Computed values

With DFT-HSE06, we obtain for HfTiSi2O8 (Imm2, orthorhombic) a mean atomic volume of 10 Å³/atom.